Formula	Case	Functional	Remark	Hf 4f7/2 binding energy shift relative to the substrate peak [eV]	Hf 4f7/2 BE shift from the substrate line (initial-state part only) [eV]	Final-state contribution to the Hf 4f7/2 core-level shift relative to the substrate peak [eV]
HfO2(-111) (monoclinic, hydroxylated, 2.3 terminal OH nm⁻² + 2.3 bridging OH nm⁻²)	surface Hf atom (bonded to 6 O, and to F of the adsorbate; 1.5 Å below the adsorbate-free surface's top heavy atom) beside reacted SF4 (split into F3S (on O) and F (on Hf)), adsorbed at a surface density of 0.76 × 10¹⁴ per cm²	r2SCAN ΔSCF on r2SCAN+rVV10 geometries	its lab check passed, but had no case like this; other products may be lower; less sure for a transition metal in a compound	0.05	-0.16	0.21